1. reaction Ir(CH2CH)(acac)* → Ir(acac)* + CH2CH* on Ir(100), acac: acetylacetonate: harmonic transition-state theory on rev-vdW-DF2 (remark: this method missed its lab check on barriers) log₁₀ of the forward rate constant kf (s⁻¹) at 200 °C 7.0, log₁₀ of the forward rate constant kf (s⁻¹) at 300 °C 8.3, log₁₀ of the forward rate constant kf (s⁻¹) at 400 °C 9.2, log10 of the backward rate constant in site⁻¹ s⁻¹ at 300 °C and unit coverages 4.9
2. Ni2Si (Pnma), Mg atom occupying a Ni lattice site (MgNi), most favorable crystallographically distinct site: optB86b-vdW on r²SCAN geometries (remark: not checked against measurements) Mg impurity formation energy, referenced to bulk Mg and bulk Ni 1.15 eV
3. O at an interstitial site in amorphous In-Ga-Zn oxide (In:Ga:Zn = 1:4:1 at. ratio), site adopting a peroxide structure at charge 0, where one O sits 1.94 Å from Ga and 2.22 Å from In, and the other 1.93 and 2.27 Å from two Ga, electron chemical potential at the CBM, energies relative to ½O2: HSE06 hybrid DFT (remark: a learned potential made the glass; not checked against measurements, and a related check on crystals missed; a single hole may be bound too weakly; one site in one model; a lower form of another sort isn't counted) E_form, charge state -1 -0.12 eV
4. transition state of the gas-phase ligand exchange Rh(Me-amd)(CO)2 + Zn(C2H5)2 → Rh(C2H5)(CO)2 + Zn(Me-amd)(C2H5), singlet path; Me-amd: N,N'-dimethylacetamidinate: ωB97X-D3(BJ) r(Rh–N) for the bond being broken 2.05 Å, MBO of the breaking Rh–N bond 0.62, r(Zn–C) for the bond being broken 2.03 Å, MBO of the breaking Zn–C bond 0.86, d(Rh–C) of the forming bond 2.69 Å, Mayer bond order (MBO) of the Rh–C bond being formed 0.20
5. amorphous In-Ga-Zn oxide (In:Ga:Zn = 1:2:1), metal atom (of those within 4 Å) whose 1s level changes most at interstitial H (charge +1): HSE06 ΔSCF on r²SCAN geometries (remark: not checked against measurements; a learned potential made the glass; without the cell's charged background, about 0.2 eV higher per unit of positive charge; some sites include a lasting rearrangement of the glass) mean Ga 2p core-level binding-energy shift over 9 Ga sites (relative to the Ga mean in the defect-free film) 0.19 eV, ΔEB(Ga 2p) relative to the Ga average in the defect-free film (minimum of 9 Ga sites) -0.25 eV, Ga 2p core-level shift (CLS) from the mean Ga 2p BE of the defect-free film, maximum across the 9 sites that are Ga 0.86 eV, Ga 2p BE shift vs. the defect-free film's Ga mean (average of the 5 sites with 4 O as bonded neighbors) 0.17 eV, Ga 2p BE shift vs. the defect-free film's Ga mean (average of the 4 sites with 5 O as bonded neighbors) 0.21 eV, mean In 3d core-level binding-energy shift over 10 In sites (relative to the In mean in the defect-free film) 0.47 eV
6. amorphous oxide of In and Zn in the atomic ratio 1:2, In atom (bonded to 5 O and 1 H; to 6 O without the defect; 2.10 Å from the defect) at an O vacancy holding two H (charge 0; as two H on metals; the missing O was bonded to 1 In and 3 Zn; nearest metals Zn at 1.9 Å, Zn at 2.0 Å, In at 2.1 Å, Zn at 2.7 Å and Zn at 2.9 Å): LAK on r²SCAN geometries (remark: such values missed their lab check, which had only other elements; a learned potential made the glass) QCC C_Q for In-115 146 MHz
7. Si3N4 (P31c), α-Si3N4-type structure, in shear on (0001) along [-12-10], other stresses relaxed: r2SCAN meta-GGA (remark: the indices depend on the axes' setting, which may be turned 180° about c from the usual one) lowest Γ-point optical mode frequency at a shear strain of 29.8% (imaginary frequencies given as negative) 4.92 THz
8. a-C:H (36% H) containing one added Ag atom, 0 charge state, average over supercells: r2SCAN meta-GGA (remark: the glass is a bond-switching model; charge or spin leaves the guest in some cells) Ag Bader charge, transition-state configuration of migration 0.22 e, total spin moment at the transition state (TS) of the hop 1 μ_B, nearest-neighbour distance of Ag at the migration saddle point 2.07 Å, elastic strain energy of the glass network at the migration transition state 1.68 eV
9. interstitial indium near the interface between amorphous SiO2 and amorphous InGaZnO4 in model 2, depth of 0.6 Å in amorphous SiO2 from interface 1, 6 O neighbor(s) in charge state +3, 6 O neighbor(s) in charge state +1: HSE06 hybrid DFT (remark: one site in one model; one charge is only metastable; includes a wider rearrangement of the stack; not converged with the cell's size; this method missed its lab check) +3/+2 CTL referenced to the VBM of amorphous InGaZnO4 3.04 eV, E_CBM(a-InGaZnO4) − ε(+3/+2) -0.41 eV, +3/+2 CTL referenced to the VBM of amorphous SiO2 4.48 eV, E_CBM(a-SiO2) − ε(+3/+2) 2.99 eV
10. OsAl (Pm-3m), Hf diffusion by exchange with a vacancy, substitutional on the Al site, paired with V_Al: r2SCAN meta-GGA (remark: not checked against measurements; activation energies built on it missed their lab check) migration barrier in all three dimensions 4.47 eV, maximum saddle-point energy of the dopant-moving jumps, with the lowest dopant–vacancy pair as zero 4.47 eV
11. tetragonal (P42/nmc) Hf0.5Zr0.5O2 with Ge on 3.12% of the cation sites and Ce on 3.12% of the cation sites, stress-free, one quasi-random Hf15Zr15GeCeO64 cell: HSE06 hybrid DFT (remark: not checked against measurements) mean high-frequency relative permittivity 4.61
12. a 5-atom Pd cluster on TiN(111), with a full layer of O in the places of the next N, lowest flat-lying form: r²SCAN+rVV10 (remark: an idealized termination) shortest intracluster Pd–Pd distance 2.60 Å, nearest-neighbour distance to surface O 2.09 Å, Q_Bader of the cluster 1.08 e, Hirshfeld net spin population N↑ − N↓ of the cluster 2.9 μ_B, adhesion energy from a single-point free-cluster reference at the supported geometry (positive if bound) 3.45 eV